Within r2SCAN, an O atom (bonded to 2 In and 2 Zn; 3.02 Å from the defect) at an O vacancy holding one H (charge +1; as H on metal; the missing O was bonded to 2 In, 1 Ga and 1 Zn; nearest metals Ga at 2.0 Å, In at 2.0 Å, In at 2.5 Å, Zn at 2.8 Å and Zn at 3.5 Å) in amorphous InGaZnO4 with a low mass density of 4.75 g cm⁻³ (remark: not checked against measurements; a learned potential made the glass; without the cell's charged background, about 0.2 eV higher per unit of positive charge; with the core hole its sign may differ) is found to have a ΔEB(O 1s, initial state) with respect to the pristine-film O average of 0.53 eV and an initial-state O 1s core-level shift (CLS) from the same atom's binding energy in the pristine structure of 0.35 eV.